Calculations on AlGaBiInSb₄ (Aem2, no. 39) with DFT (LDA) yield a density of states within about 0.4 eV of the Fermi level of 0.268 states/eV per atom. With r²SCAN+D3(BJ), we obtain for TaTe₂ (Cmce, no. 64) (cell parameters taken from ReTe₂) a density of states within about 0.4 eV of the Fermi level of 0.545 states/eV per atom. Calculations on ZnSb (Pbca, no. 61) (cell parameters taken from CdSb) with DFT-PBEsol yield a density of states within about 0.4 eV of the Fermi level of 0.102 states/eV per atom. With GFN1-xTB (tight binding), we obtain for ReMo₂WSe₈ (Pmm2, no. 25) (-1% equibiaxial strain in (010)) (remark: doubtful: it relaxed to a cell whose proportions differ from the given one's by over 8%) a density of states within about 0.4 eV of the Fermi level of 0.246 states/eV per atom, an energy relative to the unstrained cell of 1.869 meV/atom and a mean in-plane stress, positive in tension of -1.343 GPa. With DFT-PBE, we obtain for GaMn (Pm-3m) (remark: not the ground state; doubtful) a density of states within about 0.4 eV of the Fermi level of 1.154 states/eV per atom. Calculations on Ti₄NiMgO₈ (F4̄3m, no. 216) (cell parameters taken from MgNiCr₄O₈) with DFT-PBEsol (remark: doubtful) yield a density of states within about 0.4 eV of the Fermi level of 0.511 states/eV per atom. Calculations on As₃Ga₃N₄Sb₂ (P3m1, no. 156) (under an applied pressure of 1 GPa) with rVV10 yield a density of states within about 0.4 eV of the Fermi level of 0.352 states/eV per atom. Calculations on Ni₉Pt₂Mn (P3̄m1, no. 164) with DFT (r2SCAN) yield a density of states within about 0.4 eV of the Fermi level of 0.846 states/eV per atom, a spin polarisation near the Fermi level of -58.82 % and a largest spin moment on one atom of 3.742 μB. Calculations on Co₇Mo₃Ti₃ (R3m, no. 160) (-0.75% equibiaxial strain in (112̄0)) with r²SCAN+rVV10 yield a density of states within about 0.4 eV of the Fermi level of 1.250 states/eV per atom, an energy relative to the unstrained cell of 2.001 meV/atom and a mean in-plane stress, positive in tension of -3.557 GPa. Calculations on Cu₅In₃O₄ (Pm, no. 6) (under an applied pressure of 4 GPa) with DFT-PBEsol yield a density of states within about 0.4 eV of the Fermi level of 0.191 states/eV per atom. Calculations on SnSiGe₂ (Pm, no. 6) (-1.5% equibiaxial strain in (100)) with DFT (r2SCAN) yield a density of states within about 0.4 eV of the Fermi level of 0.045 states/eV per atom, an energy relative to the unstrained cell of 5.685 meV/atom and a mean in-plane stress, positive in tension of -2.346 GPa. Calculations on Fe₄Se₃F₅ (Cmcm, no. 63) with DFT (r2SCAN) (remark: not the ground state) yield a density of states within about 0.4 eV of the Fermi level of 0.380 states/eV per atom, a spin polarisation near the Fermi level of -32.15 % and a largest spin moment on one atom of 3.545 μB. With BLYP, we obtain for Pt3Ni5Ge3Si5 (Pm) a density of states within about 0.4 eV of the Fermi level of 0.301 states/eV per atom. With DFT (LDA), we obtain for TiHfN₂ (C2/m, no. 12) a density of states within about 0.4 eV of the Fermi level of 0.401 states/eV per atom. Calculations on Tl2VCS (P-6m2) (no spin) with SCAN yield a density of states within about 0.4 eV of the Fermi level of 0.600 states/eV per atom and an energy relative to the ferromagnetic start of 358.0 meV per V atom. Calculations on Al₅Cu₂Ag₅ (P3m1, no. 156) (+4.5% shear, axes [11̄00] and [112̄0]) with rev-vdW-DF2 yield a density of states within about 0.4 eV of the Fermi level of 0.327 states/eV per atom and a shear stress of 0.523 GPa. With r²SCAN+rVV10, we obtain for HfNbO4 (Pmmn) (+1.5% biaxial strain in the (001) plane) (remark: doubtful: the average over energy may be far from the value at the Fermi level itself, and can even change the other way) a density of states within about 0.4 eV of the Fermi level of 0.501 states/eV per atom. With DFT-PBE, we obtain for MnCo2 (P-3m1) a density of states within about 0.4 eV of the Fermi level of 1.589 states/eV per atom. Calculations on W₃O₈ (Cmmm, no. 65) (+1.5% equibiaxial strain in (001), other strain components zero) with AM05 (remark: doubtful) yield a density of states within about 0.4 eV of the Fermi level of 0.326 states/eV per atom. Calculations on Sn₄RuMg (I4/mcm, no. 140) with DFT (r2SCAN) (remark: doubtful) yield a density of states within about 0.4 eV of the Fermi level of 0.222 states/eV per atom. Calculations on NbWMo2S8 (Pmm2) (-3% biaxial strain in the (010) plane) with optB88-vdW yield a density of states within about 0.4 eV of the Fermi level of 0.242 states/eV per atom. With DFT-PBE, we obtain for PtS2 (Pa-3) a density of states within about 0.4 eV of the Fermi level of 0.642 states/eV per atom. Calculations on Ru₃NbO₈ (Cmmm, no. 65) (+2% equibiaxial strain in (100)) with DFT-PBE yield a density of states within about 0.4 eV of the Fermi level of 0.564 states/eV per atom and a mean in-plane stress, positive in tension of 8.894 GPa. Calculations on PtNi7Si8 (Cm) (at 5 GPa) with DFT-PBE yield a density of states within about 0.4 eV of the Fermi level of 0.287 states/eV per atom. Calculations on AlInCu₂O₅ (P6₃/mmc, no. 194) with DFT (r2SCAN) yield a density of states within about 0.4 eV of the Fermi level of 0.354 states/eV per atom, a spin polarisation near the Fermi level of -87.40 % and a largest spin moment on one atom of 0.660 μB. Calculations on HgO₂ (Pa3̄, no. 205) with DFT-PBE yield a density of states within about 0.4 eV of the Fermi level of 0.284 states/eV per atom. Calculations on ZnFe₃Na₄As₄ (Pmm2, no. 25) with DFT-PBE yield a density of states within about 0.4 eV of the Fermi level of 0.623 states/eV per atom, a spin polarisation near the Fermi level of -30.33 % and a largest spin moment on one atom of 2.562 μB. With DFT-PBE, we obtain for V₃WSe₂Te₆ (P3m1, no. 156) a density of states within about 0.4 eV of the Fermi level of 0.503 states/eV per atom, a spin polarisation near the Fermi level of -16.32 % and a largest spin moment on one atom of 0.790 μB. With DFT-PBE, we obtain for SnSi₄C (Cm, no. 8) (remark: doubtful) a density of states within about 0.4 eV of the Fermi level of 0.123 states/eV per atom. Calculations on Pd₅Pt₅Ba₂ (Cmmm, no. 65) (-1.5% equibiaxial strain in (001)) with DFT-PBEsol yield a density of states within about 0.4 eV of the Fermi level of 0.725 states/eV per atom, an energy relative to the unstrained cell of 7.671 meV/atom and a mean in-plane stress, positive in tension of -4.183 GPa. With DFT-PBE, we obtain for Ni₅Co₃B₄ (Amm2, no. 38) (under an applied pressure of 4 GPa) a density of states within about 0.4 eV of the Fermi level of 0.900 states/eV per atom, a spin polarisation near the Fermi level of -19.33 % and a largest spin moment on one atom of 0.608 μB. Calculations on m-Ni₄B₃ (-2% equibiaxial strain in (001)) with DFT-PBE yield a density of states within about 0.4 eV of the Fermi level of 0.391 states/eV per atom, an energy relative to the unstrained cell of 9.361 meV/atom and a mean in-plane stress, positive in tension of -9.306 GPa.